Computed values

Within PW91, Hf (Fm-3m, No. 225) is found to have a density of states within about 0.2 eV of the Fermi level of 1.424 states/eV per atom and a mean Fermi velocity of 4.789 10⁵ m/s.